First-principles data

HISS + transition-state theory with a kT/h prefactor predicts that missing O atom near the interface of amorphous La2O3 with amorphous SiO2 (1.8 Å into the amorphous La2O3 from interface 1, total charge +2, reaction: H in the O vacancy + H on a nearby anion → the vacancy + H2) (remark: one path at one site in one model; an end point may not be fully relaxed; may include a change elsewhere in the stack; not checked against measurements) has a log10(k_forward [s⁻¹]), ZPE included, at 125 °C of 4.4 and a log10(k_forward [s⁻¹]), ZPE included, at 400 °C of 8.1.
HSE06 predicts that Cr migration by the interstitial mechanism in wurtzite AlN (P63mc) (path: the lowest for long-range travel within one plane, charge 0) (remark: a change of spin could lower the barrier; the supercell may bias an open shell's anisotropy; not checked against measurements) has a lowest eigenvalue of the saddle-point elastic dipole tensor relative to the orientation-averaged ground state (positive for lattice expansion) of 2.7 eV, an intermediate principal value of the saddle-point elastic dipole tensor relative to the orientation-averaged ground state (positive = expansive) of 6.8 eV and a largest principal value of the saddle-point elastic dipole tensor relative to the orientationally averaged ground-state dipole tensor (positive for lattice expansion) of 26.5 eV.
LDA gives wurtzite Al0.75Sc0.25N with B on 8.33% of the cation sites ((0001) film at +1% biaxial strain, one quasi-random Al32Sc12B4N48 cell, lowest unconstrained path found for polarization reversal in 48 formula units) (remark: not checked against measurements) a switching barrier Eb of 37.4 meV per formula unit.
ωB97X-D3(BJ) predicts that the pre-reaction complex of the gas-phase reaction MoOF4 + Si(OSiH3)3 → MoOF3 + SiF(OSiH3)3 (doublet; second reactant: a molecular model of an E′ centre, which is a threefold Si with an unpaired electron; surface modeled: silica) has an entropy with respect to the infinitely separated reactants (298 K, 1 bar) of -188.2 J/(mol K), a length of the extra molybdenum-oxygen bond connecting the two reaction partners of 2.43 Å, a MBO of the extra Mo–O bond between the two reactants of 0.21, a q_Hirshfeld (first reactant fragment) of -0.03 e and an α minus β electron population on the first reactant's atoms of 0.02.
LAK on r2SCAN geometries gives an O atom (bonded to 2 In and 2 Ga; 2.88 Å from the defect) at interstitial H (charge -1; as a hydroxyl; nearest metals In at 2.6 Å, Zn at 2.6 Å, Ga at 2.7 Å, In at 2.7 Å and In at 2.7 Å) in glassy InGaZnO4 (remark: such values missed their lab check; a learned potential made the glass; metals trap two of the electrons, and in HSE06 such forms are almost never as stable as charge +1) a ¹⁷O quadrupolar coupling constant C_Q of 1.91 MHz.
r²SCAN gives an In atom (bonded to 4 O; to 5 O without the defect; 2.32 Å from the defect) at an O vacancy (charge +2; the missing O was bonded to 3 In; nearest metals In at 2.2 Å, In at 2.3 Å, In at 2.3 Å, In at 3.6 Å and In at 3.6 Å) in amorphous indium gallium oxide with an atomic In:Ga ratio of 3:1 (remark: such values missed their lab check, which had only other elements; a learned potential made the glass; the sign means little, as η is near 1) a C_Q(¹¹⁵In) of 311 MHz and an EFG asymmetry parameter η of 0.98.
r2SCAN ΔSCF predicts that a tin-for-boron substitution in cubic boron arsenide (F-43m, #216) (charge +1, atom: B with 4 As at 2.05 to 2.08 Å, 3.5 Å from the defect) (remark: such values missed their lab check, which had only other elements) has a B 1s XPS chemical shift relative to the defect-free host of 0.46 eV, an initial-state term of ΔEB(B 1s) (defective minus perfect crystal) of 0.47 eV and a ΔEB(B 1s) due to final-state effects (vs. the pristine host) of -0.01 eV.
r²SCAN predicts that a Zn atom (bonded to 4 O and 1 H; to 5 O without the defect; 1.82 Å from the defect) at an O vacancy holding one H (charge +1; as H on metal; the missing O was bonded to 1 In and 3 Zn; nearest metals Zn at 1.9 Å, Zn at 2.0 Å, Zn at 2.2 Å, In at 2.4 Å and Zn at 3.0 Å) in amorphous In-Zn oxide (In:Zn = 1:1) (remark: such values missed their lab check; a learned potential made the glass) has a zinc-67 quadrupolar coupling C_Q of 12.1 MHz and an EFG asymmetry parameter η of 0.79.
ωB97M-V//ωB97X-D3(BJ) gives the gas-phase dissociative electron attachment e⁻ + SiH3F → SiH3 + F⁻ (remark: not checked against measurements) a thermochemical threshold at 0 K of 3.11 eV.
r2SCAN-D4//PBE0-D3(BJ) gives the gas-phase reaction TiF4(thf) → TiF4 + THF (thf: tetrahydrofuran) (remark: not checked against measurements) a bond-breaking enthalpy at 298 K of 68.4 kJ/mol.
optB88-vdW//rev-vdW-DF2 predicts that the reaction Ru(EtCp)2(g) + SiCl4(g) + H2(g) → RuSi(s) + 2 cyclo[C(CHCH3)CHCHCHCH](g) + 4 HCl(g) (remark: this method missed its lab check, putting depositions too far uphill) has an electronic energy of reaction of 4.43 eV, a Gibbs free energy of reaction at 200 °C and 1 bar partial pressure of each gas of 1.69 eV, a Gibbs free energy of reaction at 300 °C and 1 bar partial pressure of each gas of 1.19 eV and a Gibbs free energy of reaction at 400 °C and 1 bar partial pressure of each gas of 0.68 eV.
RPBE on rescaled r2SCAN geometries predicts that a neutral aluminum vacancy in TiAl3 (titanium trialuminide) (I4/mmm, #139) (lowest-energy Al site, referenced to elemental Al) (remark: not checked against measurements) has an E_f of 2.29 eV.
rev-vdW-DF2 gives the band of the O-H stretch of weakly hydrogen-bonded OH bonded to two Al (mixed with the O-H stretch of OH bonded to two Al; one mode per cell) at the reacting site after the step O-H* + SiH2Cl2 → O-SiH2Cl* + HCl on hydroxylated α-Al2O3(0001), with 15.3 bridging OH per nm² (1.4 nm² cell) (remark: the product may have lower forms) a d_avg of the bonds involved in the stretching mode of 0.972 Å.
LAK + Boltzmann transport with a constant mean free path gives SrZn11 (I4_1/amd, #141) (crystal structure from r2SCAN) (remark: not checked against measurements) an orbital contribution to the transverse MR ratio (3-axis avg., B·λ = 100 T·nm) of 3.2 %, an orbital contribution to the transverse MR ratio (3-axis avg., B·λ = 1000 T·nm) of 59 %, an orbital Δρ/ρ (B ∥ I, three-axis average, Bℓ = 100 T nm) of 1.6 % and an orbital Δρ/ρ (B ∥ I, three-axis average, Bℓ = 1000 T nm) of 17 %.
ωB97M(2)//PBE0-D3(BJ) predicts that the gas-phase reaction TaF4(OH) → TaF3(OH) + F has a bond-breaking enthalpy at 298 K of 580.1 kJ/mol.
B3LYP-D4/C-PCM gives the first transition state in the aqueous cleavage of the P-O bond of PO(OH)2-OSi(OH)3 (a cluster model of phosphosilicate glass) by HF with H3O⁺ (3 further explicit waters, etchant at 1 mol/L, its parts already together, associative path; at this point: P-F forms and H transfer) an internuclear distance of the scissile P–O bond to the leaving group of 1.567 Å, an imaginary frequency magnitude of 162 1/cm, a forming P–F bond distance of 2.015 Å and an angle θ between the incipient bond and the bond to the leaving group (LG) of 83 °.
optB88-vdW//rev-vdW-DF2 predicts that an adlayer of atomic Br on Si-terminated Mo3Si(110) (1.35 nm² cell) (remark: not checked against measurements; the surface itself rearranges; at best metastable in rev-vdW-DF2) has a mean reaction energy per adsorbate for forming the adlayer from Br2(g), at 11.1 nm⁻² of -1.04 eV.
HSE06 predicts that a Si vacancy defect near the (110) Si/SiO2 interface (Δz = 6.7 Å into Si from interface 1, site with coordination 4 (all Si)) (remark: one site in one model; one charge is only metastable; a nearby site is lower; a lower state of another sort isn't counted; this method missed its lab check) has a vertical transition level relative to the Si valence band maximum, q = +2 → +1 of -0.05 eV, an energy gained by relaxing the defect in charge state +1 from the geometry of charge state +2 of 0.20 eV, a vertical transition level relative to the Si valence band maximum, q = +1 → +2 of -0.40 eV, an energy gained by relaxing the defect in charge state +2 from the geometry of charge state +1 of 0.15 eV and an offset ΔQ of the potential energy minima in the configuration coordinate diagram, +2/+1 of 3.9 amu^½ Å.
LAK on r2SCAN geometries predicts that an In atom (bonded to 6 O; 3.56 Å from the defect) at an O vacancy holding two H (charge +2; as one H on metal and a hydroxyl; the missing O was bonded to 4 In; nearest metals In at 2.1 Å, In at 2.2 Å, In at 2.7 Å, In at 3.1 Å and In at 3.5 Å) in amorphous indium zinc oxide with an atomic In:Zn ratio of 2:1 (remark: such values missed their lab check, which had only other elements; a learned potential made the glass) has a C_Q(¹¹⁵In) of -62 MHz.
PBEsol on HSE06 geometries predicts that the zinc–iron complex (Zn_Si–Fe_i) in diamond cubic silicon (Fd-3m, #227) (charge -1, spin 3/2, about C3v symmetry, nucleus: Si with 4 Si at 2.34 to 2.39 Å and 1 Fe at 2.46 Å, 2.46 Å from the atom with the most spin, mean of 3 alike) (remark: the isotropic part lacks core polarization) has a ²⁹Si a_iso of 2.11 MHz and an anisotropic HF interaction constant b for ²⁹Si (defined by A∥ = a + 2b) of 1.44 MHz.
optB88-vdW//r2SCAN+rVV10 predicts that butanethiol adsorbed on clean Mo(110) (1.12 nm² surface unit cell) (remark: not checked against measurements) has a ΔE_ads for the molecularly adsorbed state (negative = stable) of -1.84 eV.
LAK on r2SCAN geometries predicts that an O atom (bonded to 3 In and 1 Zn; 3.05 Å from the defect) at an O vacancy holding two H (charge 0; as two H on metals; the missing O was bonded to 1 In, 1 Ga and 2 Zn; nearest metals Zn at 1.9 Å, Ga at 1.9 Å, Zn at 2.2 Å, In at 2.8 Å and Ga at 3.4 Å) in amorphous oxide with a metal composition of In:Ga:Zn = 3:1:2 (remark: such values missed their lab check; a learned potential made the glass) has a ¹⁷O quadrupolar coupling constant C_Q of 3.80 MHz.
r²SCAN predicts that an O atom (bonded to 2 In, 1 Ga and 1 Zn; 3.49 Å from the defect) at an O vacancy holding two H (charge +2; as one H on metal and a hydroxyl; the missing O was bonded to 3 In and 1 Ga; nearest metals Ga at 1.8 Å, In at 2.3 Å, In at 2.5 Å, In at 2.5 Å and Ga at 3.6 Å) in amorphous oxide with a metal composition of In:Ga:Zn = 2:1:2 (remark: not checked against measurements; a learned potential made the glass; without the cell's charged background, about 0.2 eV higher per unit of positive charge; with the core hole its sign may differ) has an initial-state O 1s core-level binding energy shift relative to the O average in the defect-free film of 0.24 eV and an initial-state oxygen 1s core-electron binding energy minus that of the same atom without the defect of 0.11 eV.
ωB97M-V//ωB97X-D3(BJ) predicts that the gas-phase dissociation Sn(NHMe)4⁺ → Sn(NHMe)3⁺ + NHMe (remark: not checked against measurements) has a D(0 K) of 1.48 eV.
LC-ωPBE-D3(BJ)/SMD//B3LYP-D4 predicts that the aqueous cleavage of the Si-F bond of Si(OSiH3)(OH)2-F (a cluster model of fluorinated SiO2) by water (+3 explicit H2O, pure H2O, associative) (remark: this method missed its lab check) has a Gibbs free energy of the product complex relative to the separated reactants at 25 °C of 25.3 kJ/mol.
r²SCAN gives a freestanding (11-20) thin film (t = 0.49 nm) of MoP (molybdenum phosphide) (P-6m2, #187) (3 monolayers) a geometry-optimised interlayer separation (layers 1 and 2 from the top) of 1.515 Å and a geometry-optimised interlayer separation (layers 2 and 3 from the top) of 1.515 Å.
scalar-relativistic CCSD(T) predicts that an isolated pair of neutral Ca and Zr atoms (lowest electronic state found, head-on collision, by centre-of-mass energy) (remark: not checked against measurements; less sure, as one determinant describes the pair poorly) has a distance of closest approach r0 at E = 1 eV of 2.428 Å.
rev-vdW-DF2 gives MoO2Cl2 on a distorted clean cubic TaN(100) surface (adsorbed without dissociation, 0.65/nm²) (remark: the thin slab distorts; the surface is metastable, as it has a lower form) a shortest O-Ta bond length between adsorbate and surface of 1.93 Å.
r²SCAN predicts that an H atom (neighbours Zn at 1.76 Å (which has 4 O), Zn at 1.81 Å (3 O), Zn at 2.11 Å (4 O); nearest O at 2.32 and 2.52 Å) with the most spin in its sphere at interstitial H (charge 0; as H on metal; nearest metals Zn at 1.8 Å, Zn at 1.8 Å, Zn at 2.1 Å, Zn at 2.4 Å and Ga at 3.0 Å) in amorphous oxide with a metal composition of In:Ga:Zn = 1:3:6 (remark: a learned potential made the glass; the structure isn't a minimum in HSE06; this form is never the stable one in HSE06) has a s-orbital spin population in the atom's PAW sphere of 0.145 electrons.
r2SCAN+rVV10 predicts that an unsupported 6-cation-layer Hf0.5Zr0.5O2 (001) slab cleaved from the tetragonal P42/nmc phase (Miller indices referred to a 3.6 × 3.6 × 5.2 Å cell, alternating Hf and Zr planes, under -1.5% biaxial strain, clean surfaces) (remark: not checked against measurements) has a mean QTAIM charge of the cations in cation plane 1 from the surface (top and bottom averaged) of 2.59 e, a mean QTAIM charge of the cations in cation plane 2 from the surface (top and bottom averaged) of 2.66 e and a mean QTAIM charge of the cations in cation plane 3 from the surface (top and bottom averaged) of 2.66 e.
DD-PBE0 on r2SCAN+rVV10 geometries gives perovskite-phase LaLuO3 ((001) epitaxial film at a biaxial misfit strain of +1%, P21/m phase) (remark: not checked against measurements; 4f levels left out) a calculated energy band gap of 6.98 eV.
optB86b-vdW gives a 4-layer stack of WS2 in AbA BcB AbA BcB stacking (sites lettered from the bottom, anions in capitals) (remark: not checked against measurements) a cell parameter a (kept at the isolated-layer value) of 3.168 Å, an interlayer binding energy per unit area per interface of 25.05 meV/Å², a dipole potential step (upper vacuum relative to lower vacuum) of -57.2 mV and a 2D electric polarization along the upward surface normal of -0.506 pC/m.